DFT results

At the HSE06 + transition-state theory with r2SCAN prefactors level, O-site vacancy in amorphous quaternary In–Ga–Zn–O, In:Ga:Zn = 2:1:2 (realization no. 1 of the 161-atom cell) (remark: a learned potential made the glass; not checked against measurements; corrected for the glass's own relaxation) shows a log10(D [cm²/s]) (q = +2, T = 100 °C) of -18.7, a log10(D [cm²/s]) (q = +2, T = 200 °C) of -15.2, a log10(D [cm²/s]) (q = +2, T = 300 °C) of -13.0 and a log10(D [cm²/s]) (q = +2, T = 400 °C) of -11.4.